[GGA-PBEsol] EuMnCoAs2 (I-4m2), -2.4% uniaxial strain along [110]: largest spin moment on one atom = 6.669 μB, energy relative to the unstrained cell = 5.256 meV/atom, uniaxial stress, positive in tension = -4.093 GPa
[r²SCAN+rVV10] monoclinic MoCu2Na2O6 (No. 5): largest spin moment on one atom = 0.627 μB